Simulation summary

Crystal; System; Method; Remark; ²⁹Si a_iso [MHz]; Axial spin-dipolar term b of the ²⁹Si A-tensor (A∥ = a_iso + 2b) [MHz]
Si; Irᵢ center, charge 0, spin 1/2, about Cs symmetry, nucleus: Si with 4 Si at 2.35 to 2.36 Å, 8.12 Å from the atom with the most spin, mean of 2 alike; DFT-HSE06; the isotropic part lacks core polarization; -12.7; -1.46
4H-SiC; Cᵢ–Cᵢ complex, 4H polytype, charge +1, spin 1/2, about Cs symmetry, nucleus: Si with 4 C at 1.81 to 1.86 Å, 2.68 Å from the atom with the most spin; PBEsol on HSE06 geometries; the isotropic part lacks core polarization; -38.8; -17.6